First-principles data

crystal	case	functional	remark	calculated bandgap energy [eV]
anatase TiO2:Y,F (1 Y replacing Ti, 1 F replacing O, 16-formula-unit cell)	most stable configuration found, stress-free, Pm symmetry	DD-PBE0 on r2SCAN+rVV10 geometries	not checked against measurements	3.61